Calculated properties

CaLaCrTiO6 (11-2) (P2_1) / r2SCAN+U / surface energy: 1.42 J/m²
LiMn2Ni9 (100) (P4/mmm) / r²SCAN / surface energy: 2.26 J/m²
Sc3AuO (Imma), (211) surface / r2SCAN+rVV10 / surface energy: 1.90 J/m²
Zr3GeO8 (100) (I-42m) / r2SCAN+rVV10 / surface energy: 1.82 J/m²